1. rhombohedral As2Te2S (R-3m, #166), mobile holes (h⁺): HSE06+SOC highest power factor over relaxation time (300 K) 28 ×10¹⁰ W/(m K² s), highest power factor over relaxation time (600 K) 74 ×10¹⁰ W/(m K² s), highest power factor over relaxation time (900 K) 110 ×10¹⁰ W/(m K² s)
2. monoclinic ordered PbZr0.5Ti0.5O3 (Cm, #8), mobile holes (h⁺): HSE06+SOC highest power factor over relaxation time (300 K) 11 ×10¹⁰ W/(m K² s), highest power factor over relaxation time (600 K) 33 ×10¹⁰ W/(m K² s), highest power factor over relaxation time (900 K) 54 ×10¹⁰ W/(m K² s)
3. rhombohedral AgRhSe2 (R-3m, #166), mobile holes (h⁺): HSE06+SOC highest power factor over relaxation time (300 K) 4.0 ×10¹⁰ W/(m K² s), highest power factor over relaxation time (600 K) 13 ×10¹⁰ W/(m K² s), highest power factor over relaxation time (900 K) 25 ×10¹⁰ W/(m K² s)
4. monoclinic CaAl2TiO6 (C2/c, #15), mobile holes (h⁺): r²SCAN+SOC (remark: The holes are so heavy that they may hop rather than move in bands, which the calculation assumes) highest power factor over relaxation time (300 K) 6.2 ×10¹⁰ W/(m K² s), highest power factor over relaxation time (600 K) 7.1 ×10¹⁰ W/(m K² s), highest power factor over relaxation time (900 K) 7.9 ×10¹⁰ W/(m K² s)